r2SCAN meta-GGA gives tetragonal GaIrMg₂Ba in P4/mmm, tetragonal a bulk over shear modulus of 1.93, a longitudinal sound speed of 4.20 km/s, a transverse sound speed of 2.33 km/s, a mean sound speed of 2.59 km/s, a Debye temperature of 263 K and a minimum lattice thermal conductivity of 0.57 W/(m K).
r2SCAN meta-GGA predicts that monoclinic Ga₄In₂La₃ in C2/m, monoclinic (remark: metallic, and in good metals electrons carry most of the heat) has a bulk over shear modulus of 1.37, a longitudinal sound speed of 4.41 km/s, a transverse sound speed of 2.68 km/s, a mean sound speed of 2.97 km/s, a Debye temperature of 298 K and a minimum lattice thermal conductivity of 0.62 W/(m K).
r2SCAN meta-GGA gives monoclinic AlIn₂Y₂ in C2/m, monoclinic (remark: metallic, and in good metals electrons carry most of the heat) a bulk over shear modulus of 1.76, a longitudinal sound speed of 4.55 km/s, a transverse sound speed of 2.59 km/s, a mean sound speed of 2.88 km/s, a Debye temperature of 292 K and a minimum lattice thermal conductivity of 0.63 W/(m K).
r2SCAN meta-GGA gives SnF3 in Fm-3m a bulk over shear modulus of 3.54, a longitudinal sound speed of 4.61 km/s, a transverse sound speed of 2.09 km/s, a mean sound speed of 2.36 km/s, a Debye temperature of 256 K and a minimum lattice thermal conductivity of 0.65 W/(m K).
r²SCAN+rVV10 gives monoclinic C₈H₁₈Cu₂I₂N₂ in P2₁/c, monoclinic a bulk over shear modulus of 2.78, a longitudinal sound speed of 2.56 km/s, a transverse sound speed of 1.26 km/s, a mean sound speed of 1.42 km/s, a Debye temperature of 192 K and a minimum lattice thermal conductivity of 0.59 W/(m K).
r²SCAN+rVV10 gives Ba2Au2AsP in P-6m2 (remark: metallic, and in good metals electrons carry most of the heat) a bulk over shear modulus of 1.72, a longitudinal sound speed of 3.72 km/s, a transverse sound speed of 2.13 km/s, a mean sound speed of 2.36 km/s, a Debye temperature of 237 K and a minimum lattice thermal conductivity of 0.50 W/(m K).
r²SCAN+rVV10 predicts that vacancy-ordered double perovskite cesium tellurium bromide has a bulk over shear modulus of 1.79, a longitudinal sound speed of 2.44 km/s, a transverse sound speed of 1.38 km/s, a mean sound speed of 1.54 km/s, a Debye temperature of 139 K and a minimum lattice thermal conductivity of 0.27 W/(m K).
r²SCAN+U gives monoclinic NiBF₅ in C2/c, monoclinic a bulk over shear modulus of 1.66, a longitudinal sound speed of 4.52 km/s, a transverse sound speed of 2.61 km/s, a mean sound speed of 2.90 km/s, a Debye temperature of 382 K and a minimum lattice thermal conductivity of 1.1 W/(m K).
r2SCAN meta-GGA gives ScMg14Zn in P4/mmm (remark: metallic, and in good metals electrons carry most of the heat) a bulk over shear modulus of 2.30, a longitudinal sound speed of 5.57 km/s, a transverse sound speed of 2.92 km/s, a mean sound speed of 3.26 km/s, a Debye temperature of 347 K and a minimum lattice thermal conductivity of 0.81 W/(m K).
r2SCAN meta-GGA predicts that hexagonal SnHf₂B in P6₃/mmc, hexagonal (remark: metallic, and in good metals electrons carry most of the heat) has a bulk over shear modulus of 1.40, a longitudinal sound speed of 4.70 km/s, a transverse sound speed of 2.84 km/s, a mean sound speed of 3.14 km/s, a Debye temperature of 353 K and a minimum lattice thermal conductivity of 0.82 W/(m K).
r2SCAN meta-GGA gives rhombohedral IrScF₆ in R3̄, rhombohedral a bulk over shear modulus of 1.02, a longitudinal sound speed of 3.24 km/s, a transverse sound speed of 2.11 km/s, a mean sound speed of 2.31 km/s, a Debye temperature of 290 K and a minimum lattice thermal conductivity of 0.73 W/(m K).
r²SCAN+rVV10 gives La6PS5 in C2/m (remark: metallic, and in good metals electrons carry most of the heat) a bulk over shear modulus of 1.89, a longitudinal sound speed of 5.13 km/s, a transverse sound speed of 2.86 km/s, a mean sound speed of 3.18 km/s, a Debye temperature of 321 K and a minimum lattice thermal conductivity of 0.69 W/(m K).